Computed values

Formula; Space group; System; Method; Remark; Largest shift of a host atom [Å]
TaNb14Mo; P4/mmm; neutral N interstitial, 32-atom cell; r2SCAN; -; 0.393
ordered MoS0.5Se0.5Te; Pm; neutral interstitial copper atom, 36-atom supercell; r²SCAN+rVV10; -; 0.143
Rb2NaScBr6; I4/m; neutral interstitial hydrogen atom, 30-atom supercell; r2SCAN; -; 0.237
UBC; Cmcm; neutral interstitial hydrogen atom, 24-atom supercell; r2SCAN; -; 0.055
RaCoTeO6; P312; neutral radium self-interstitial, 27-atom supercell; r2SCAN; -; 0.539
CaTi2Ir3; P4/mmm; neutral calcium self-interstitial, 54-atom supercell; r2SCAN; -; 0.735
BaLaZnNbO6; P1; neutral missing oxygen atom (site 5 of 6), 40-atom supercell; HSE06; -; 0.658
Ta2Nb6AsP7; Amm2; neutral P interstitial, 32-atom cell; r2SCAN; -; 0.296
Ga5NAs4; Imm2; neutral missing gallium atom (next to 2 N), 30-atom supercell; r2SCAN; -; 0.553
SrRhCoO6; P312; neutral strontium self-interstitial, 27-atom supercell; r2SCAN; -; 0.418
In2GaAlP4; Pc; neutral Al vacancy, 32-atom cell; r2SCAN; -; 2.283
H4MnO2Br2; C2/m; neutral Br vacancy, 36-atom cell; PBEsol; not the ground state; 0.955
Pd6AgBi; P4/mmm; neutral interstitial nitrogen atom, 32-atom supercell; r2SCAN; -; 0.180
LuCoH3; Cmcm; neutral missing cobalt atom, 30-atom supercell; r2SCAN; -; 0.212
In7N2PAs4; Imm2; neutral P-on-In antisite (site 1 of 7), 28-atom cell; r2SCAN; -; 0.653
SrPd3Au2; P6/mmm; neutral strontium self-interstitial, 36-atom supercell; r2SCAN; -; 1.386
ordered Mg2Sn0.5Si0.5O4; C2/m; neutral oxygen self-interstitial, 28-atom supercell; HSE06; -; 0.491
Ti3GeN; Cmcm; neutral missing titanium atom (14-fold site), 30-atom supercell; r2SCAN; -; 0.124
Ta3Si2; P4/mbm; neutral O interstitial, 30-atom cell; r2SCAN; -; 0.114
Fr4TlF5; I4; neutral missing fluorine atom (5-fold site), 40-atom supercell; HSE06; -; 0.242
Zn2Ti3O8; C2/m; neutral interstitial lithium atom, 26-atom supercell; r2SCAN; -; 0.286
Sc3SiS2; Immm; neutral H interstitial, 30-atom cell; r2SCAN; -; 0.115
Zr3AlO; Cmcm; neutral interstitial hydrogen atom, 30-atom supercell; r2SCAN; -; 0.032
Ca2Pt4NiGe3; P-4m2; neutral interstitial hydrogen atom, 30-atom supercell; r2SCAN; -; 0.273
Zr3TaSe7Te; Cm; neutral tellurium self-interstitial, 36-atom supercell; r²SCAN+D3(BJ); -; 2.498
V6Al2C; Immm; neutral missing vanadium atom (14-fold site), 36-atom supercell; r2SCAN; -; 0.177
HfMoSi; Pnma; neutral interstitial carbon atom, 24-atom supercell; r2SCAN; -; 0.201
Y6RuSb2; P-62m; neutral ruthenium self-interstitial, 27-atom supercell; r2SCAN; -; 1.195
NaBaNb2O6; Cmmm; neutral niobium self-interstitial, 30-atom supercell; r2SCAN; -; 0.849
NaMnBi; P4/nmm; neutral interstitial hydrogen atom, 24-atom supercell; PBEsol; -; 0.183
Cu3P2O8; R3; neutral H interstitial, 26-atom cell; r2SCAN; not the ground state; 0.259
Ga6PAs5; C2; neutral interstitial copper atom, 36-atom supercell; r2SCAN; -; 0.084